First-principles data

formula, space group, case, theory, remark, result
tetragonal CuAl₂, I4/mcm, "substitutional-interstitial Ti-F pair (Ti on the Al site), θ phase structure, 96-site supercell, 1.90 Å apart, sharing no host neighbours, F beside 1 Al", PBEsol on rescaled r²SCAN geometries, "not checked against measurements; the interaction reaches far, so further shells and periodic images may matter", binding energy (positive for attraction) -0.330 eV
cubic Cu, Fm3̄m, "substitutional-interstitial Ti-H pair (Ti on the Cu site), separated by 1.87 Å, 3 host atoms adjacent to both, 3 Cu around H, 108-site supercell", RPBE on rescaled r²SCAN geometries, not checked against measurements, binding energy (positive for attraction) 0.032 eV
Au single atom on freestanding graphene with a V6 hole (one C6 ring removed) edged by 6 substitutional N atoms, -, -, r²SCAN+rVV10, this method missed its lab check, "Eb at the lowest-energy site, relative to the free atom (positive = bound) 2.47 eV; energy at the most stable site relative to bulk Au 1.35 eV; relative energy of the deepest site (zero: adatom on pristine sheet) -1.96 eV"
single Re atom on freestanding pristine monolayer HfSe₂ in the 1T phase, -, -, r²SCAN+rVV10, this method missed its lab check; may not be converged; a second code binds it more weakly, "Eb at the lowest-energy site, relative to the free atom (positive = bound) 3.65 eV; transition-state energy relative to the isolated atom, for passage through the sheet -2.34 eV"
single Re atom on freestanding pristine monolayer ZrS₂ in the 1T phase, -, -, HSE06+rVV10 on r²SCAN+rVV10 geometries, the same calculation in r2SCAN+rVV10 missed its lab check; may not be converged; a second code binds it more weakly, "Eb at the lowest-energy site, relative to the free atom (positive = bound) 4.02 eV; transition-state energy relative to the isolated atom, for passage through the sheet -2.26 eV"
one Ru atom on free-standing monolayer 1H-MoS2 with two neighbouring empty S columns, -, -, HSE06+rVV10 on r²SCAN+rVV10 geometries, the same calculation in r2SCAN+rVV10 missed its lab check, "Eb at the lowest-energy site, relative to the free atom (positive = bound) 4.89 eV; transition-state energy relative to the isolated atom, for passage through the sheet -3.54 eV; relative energy of the deepest site (zero: adatom on pristine sheet) -2.39 eV; ETS for penetration vs. adatom on the pristine sheet -1.05 eV"
one Ir atom on free-standing monolayer graphene with three missing atoms forming a trivacancy, -, -, HSE06+rVV10 on r²SCAN+rVV10 geometries, the same calculation in r2SCAN+rVV10 missed its lab check, "Eb at the lowest-energy site, relative to the free atom (positive = bound) 9.67 eV; relative energy of the deepest site (zero: adatom on pristine sheet) -8.50 eV"
one F atom on free-standing monolayer h-BN with a divacancy, -, -, HSE06-D3(BJ) on r²SCAN+rVV10 geometries, barely checked against measurements, "Eb (most stable site, vs. free atom, positive when bound) 6.62 eV; energy relative to ½ F2 (at its deepest site) -5.86 eV; energy relative to an adatom on the pristine sheet (at its deepest site) -5.54 eV"